DFT results

ZnCd5Te6 (P31m) by DFT-PBEsol → m_h* (harmonic average over directions) 0.174 m_e
Sc4InBAs6 (P3m1) by r2SCAN+rVV10 (remark: doubtful: the gap is so narrow that the bands may be inverted) → m_h* (harmonic average over directions) 0.352 m_e
Mg2GeSiO6 (Cc, No. 9) by DFT-PBEsol → m_h* (harmonic average over directions) 3.667 m_e
gamma-silicon nitride, +1.5% biaxial strain parallel to (001) by DFT (LDA) (remark: doubtful) → m_h* (harmonic average over directions) 0.783 m_e
GaScN2 (Cm, No. 8) by DFT-PBEsol → m_h* (harmonic average over directions) 1.902 m_e
SnSi3Ge4 (P-4m2, No. 115) by GFN1-xTB (tight binding) (remark: doubtful: the gap is so narrow that the bands may be inverted) → m_h* (harmonic average over directions) 0.128 m_e
Hf3S4Se2, sheet by DFT-PBE → m_h* (harmonic average over directions) 0.219 m_e
Na2YSe2F (Cmmm) by DFT-PBEsol → m_h* (harmonic average over directions) 0.815 m_e, VRH shear modulus G 24.82 GPa, Young's modulus (Voigt–Reuss–Hill average) 63.45 GPa, Hill-averaged Poisson ratio 0.278, isotropic aggregate V_P 4.701 km/s
Zn6S3SeTe2 (P3m1, No. 156) by PW91 → m_h* (harmonic average over directions) 0.290 m_e
WMoO6 (P4mm, No. 99) by DFT-PBE (remark: doubtful: the gap is so narrow that the bands may be inverted) → m_h* (harmonic average over directions) 1.674 m_e
K4SnS4 (P-43m, No. 215), +0.75% biaxial strain parallel to (001) by DFT-PBE (remark: doubtful) → m_h* (harmonic average over directions) 6.155 m_e
ScGe2SbSe5 (P3m1, No. 156), -0.75% biaxial strain parallel to (0001) by DFT (LDA) → m_h* (harmonic average over directions) 0.663 m_e